Computed values

formula  space group  system  theory  remark  a_iso(²⁷Al) [MHz]  ²⁷Al anisotropic hyperfine constant b (A∥ = a + 2b) [MHz]
wurtzite AlN  P63mc  Ag on Al's site, charge +1, spin 3/2, about C3v symmetry, nucleus: Al with 4 N at 1.88 to 1.89 Å, 3.14 Å from the atom with the most spin, mean of 3 alike  DD-PBE0 on HSE06 geometries  the isotropic part lacks core polarization  -4.40  0.39